Calculated properties

monoclinic HfO2 (space group P21/c), Si on Hf's site next to interstitial O, charge -1, spin 1/2, about C1 symmetry, nucleus: Hf with 8 O at 2.06 to 2.37 Å, 2.16 Å from the atom with the most spin; DFT-HSE06 (remark: this charge is never the stable one; the isotropic part lacks core polarization); ¹⁷⁷Hf principal hyperfine coupling constant (smallest in magnitude) -18.0 MHz; ¹⁷⁷Hf principal hyperfine coupling constant (middle by magnitude) -18.3 MHz; principal component of A(¹⁷⁷Hf) with the largest absolute value -19.8 MHz